Calculated properties

Hf2Pd2GaSb (I-42d)
functional: r²SCAN
d_NN(Hf–Pd): 2.64 Å
d_NN(Pd–Ga): 2.69 Å
d_NN(Pd–Sb): 2.71 Å

Tl2Cu2HfS4 (C2/m)
functional: r²SCAN
d_NN(Cu–S): 2.29 Å
d_NN(Hf–S): 2.58 Å
d_NN(Tl–S): 3.12 Å

Ba2Zn4InAl3 (P-4m2)
functional: r²SCAN
d_NN(Zn–Al): 2.64 Å
d_NN(Zn–In): 2.77 Å
d_NN(Ba–Zn): 3.48 Å

BaMg3Rh (Pm-3m)
functional: r²SCAN
d_NN(Mg–Rh): 2.56 Å
d_NN(Ba–Mg): 3.63 Å

Y6AgZn3 (P21/m)
functional: r²SCAN
d_NN(Y–Zn): 2.81 Å
d_NN(Y–Ag): 2.92 Å

Ba2AlMoO6 (C2/m)
functional: r²SCAN+U
d_NN(Al–O): 1.83 Å
d_NN(Mo–O): 1.89 Å
d_NN(Ba–O): 2.71 Å

Ba3AlGe3 (Imm2)
functional: r²SCAN
d_NN(Al–Ge): 2.54 Å
Ge–Ge nearest-neighbor distance: 2.60 Å
d_NN(Ba–Ge): 3.45 Å
d_NN(Ba–Al): 3.49 Å

hexagonal close-packed rhodium
functional: r²SCAN
Rh–Rh nearest-neighbor distance: 2.68 Å